RPBE run on Σ3 (112)[11̄0] symmetric tilt CSL boundary in CsCl-type RhAl with Rh substituted by W, solute concentration at the boundary of 1 atom/0.87 nm² (remark: not checked against measurements) finished: energy of the solute at its most stable segregation site minus that on a substitutional site in bulk RhAl = -0.47 eV